Calculated properties

Calculations on Sc2Se3 (scandium selenide) (space group R-3) with DFT-LDA yield an electron effective mass of 1.03 electron masses.
Calculations on KNaCdSnS4 (space group I-4) with SCAN+rVV10 yield an electron effective mass of 0.30 electron masses.
Calculations on Sr4Au2AsP (space group P2/m) with r²SCAN+D3(BJ)-ATM (remark: doubtful) yield an electron effective mass of 0.25 electron masses.
Calculations on SnBiO2I (space group I4mm) with HSE06 hybrid DFT yield an electron effective mass of 0.26 electron masses.
With DFT (PBEsol), we obtain for InGaSTe (space group Pmn2_1) an electron effective mass of 0.24 electron masses.
With r2SCAN meta-GGA, we obtain for NaLi4NBr2 (space group R-3m) an electron effective mass of 0.34 electron masses.
With r2SCAN meta-GGA, we obtain for Pb4CdSe2Te3 (space group R3m) (remark: doubtful) an electron effective mass of 0.18 electron masses.
Calculations on NaIrTe2 (sodium iridium telluride) (space group P-3m1) with r2SCAN meta-GGA yield an electron effective mass of 0.26 electron masses.
Calculations on PbSn4SeTe4 (space group I4/mmm) with HLE17 yield an electron effective mass of 0.20 electron masses.
Calculations on MgZnSe2 (space group I-42d) with mTASK yield an electron effective mass of 0.26 electron masses.
Calculations on SnHg2TeSSe (space group P2_1) with r2SCAN meta-GGA yield an electron effective mass of 0.52 electron masses.
Calculations on Na3H2At (space group I4/mmm) with r²SCAN+rVV10 yield an electron effective mass of 0.45 electron masses.
Calculations on Ca2SbBr (space group R-3m) with DFT (PBEsol) (remark: doubtful) yield an electron effective mass of 0.26 electron masses.
With r²SCAN+rVV10, we obtain for K3Y2LuTe6 (potassium yttrium lutetium telluride) (space group C2/m) (remark: doubtful) an electron effective mass of 0.47 electron masses.
With r2SCAN meta-GGA, we obtain for In2GaAlSb2P2 (space group P1) an electron effective mass of 0.08 electron masses.
Calculations on Pb4MgS3Se2 (space group I4mm) with HSE06 hybrid DFT yield an electron effective mass of 0.27 electron masses.
Calculations on ScInTe3 (scandium indium telluride) (space group Cmc2_1) with rVV10 (remark: doubtful: the gap is so narrow that the bands may be inverted) yield an electron effective mass of 0.43 electron masses.
With r2SCAN meta-GGA, we obtain for HfTi2PtS8 (hafnium titanium platinum sulfide) (space group C2/m) an electron effective mass of 0.47 electron masses.
Calculations on BeCdZn2Se4 (space group R3m) with HSE06 hybrid DFT yield an electron effective mass of 0.15 electron masses.
Calculations on RbKO (rubidium potassium oxide) (space group F-43m) with MVS yield an electron effective mass of 0.41 electron masses.
Calculations on Cs3Ga3Sb2AsH3 (space group R3) with WC yield an electron effective mass of 0.06 electron masses.
Calculations on MgCdHg2Se4 (magnesium cadmium mercury selenide) (space group Pm) with r²SCAN+D3(BJ)-ATM yield an electron effective mass of 0.08 electron masses.
Calculations on Sr4PbSe5 (strontium lead selenide) (space group I4/m) with SOGGA11 yield an electron effective mass of 0.41 electron masses.
Calculations on Na2LiP (sodium lithium phosphide) (space group P6_3/mmc) with r2SCAN meta-GGA yield an electron effective mass of 0.20 electron masses.
With BLYP, we obtain for CsTlIn2Cl4 (cesium thallium indium chloride) (space group P2/m) (remark: doubtful) an electron effective mass of 0.52 electron masses.
Calculations on InGa3P2Sb2 (space group C2) with SG4 yield an electron effective mass of 0.05 electron masses.
Calculations on FrYS2 (space group P63/mmc) with SCAN+rVV10 yield an electron effective mass of 0.48 electron masses.
Calculations on Cs4TeSe (space group P4/mmm) with vdW-DF-cx yield an electron effective mass of 0.34 electron masses.
With r²SCAN+SOC, we obtain for CaIn2PbBr6 (calcium indium lead bromide) (space group R3) (remark: doubtful) an electron effective mass of 1.46 electron masses.
Calculations on ZnCd3SSeTe2 (space group Cm) with DFT (PBEsol) yield an electron effective mass of 0.06 electron masses.
Calculations on CdInGaSe2Te2 (space group C2) with DFT (PBEsol) yield an electron effective mass of 0.11 electron masses.
With DFT (PBEsol), we obtain for Ba2MgS2Cl2 (space group I4/mmm) an electron effective mass of 0.86 electron masses.